First-principles data

Calculations on an H atom (neighbours Ga at 1.72 Å (which has 4 O), Zn at 1.73 Å (3 O); nearest O at 2.58 and 2.60 Å; H at 2.18 Å) at an O vacancy holding two H (charge 0; as two H on metals; the missing O was bonded to 2 Ga and 1 Zn; nearest metals Ga at 1.7 Å, Zn at 1.8 Å, Ga at 2.1 Å, Ga at 3.0 Å and Ga at 3.3 Å) in Ga-Zn-O in the amorphous phase (Ga:Zn at. ratio 2:1) with LAK on r2SCAN geometries (remark: such values missed their lab check, which had only other elements; a learned potential made the glass) yield a ²H quadrupolar coupling constant (C_Q) of 0.055 MHz and a ηQ of 0.36.
With rev-vdW-DF2, we obtain for the reaction Si2Cl6* → SiCl2SiCl3* + Cl* on Co/Si-terminated CoSi(100) precovered with 20.5 Co per nm² (1.17 nm² cell) (remark: this method missed its lab check on clean surfaces' barriers; it binds differently on the clean surface; further bonds break past the saddle) an ETS(covered) − ETS(clean), both relative to the gas phase of 0.77 eV.
Calculations on the (Si_Al + V_Al) complex in w-aluminium nitride (charge +1, spin 3/2, about C1 symmetry, nucleus: Al with 4 N at 1.87 to 1.89 Å, 1.88 Å from the atom with the most spin) with HSE06 (remark: the ground state is unsure) yield a ²⁷Al quadrupolar coupling constant of -3.32 MHz, a quadrupolar asymmetry parameter ηQ of 0.78, a local spin population from Voronoi analysis of 0.001 electrons, a net s-electron spin within the atom's projector augmented-wave sphere of -0.003 electrons, a PAW-sphere p spin population of the atom of -0.005 electrons and a d-orbital spin population in the atom's PAW sphere of 0.004 electrons.
With r2SCAN+rVV10, we obtain for hydroxylated bixbyite Y2O3(111), with 3.1 bridging OH per nm², after adsorbing 3.1 HCl per nm² (1.94 nm² cell) (remark: a rebuilt layer, which a real surface needn't reach) a vacuum-referenced VBM of the slab's upper half of -6.12 eV and a LUMO energy of the top half of the slab with respect to the vacuum level of -1.75 eV.